compound & space group & theory & remark & enthalpy of formation [eV per atom] \\
\hline
LaAlNb2O8 & C2 & PBE & doubtful: it includes the strain energy of another functional's geometry & -2.77 \\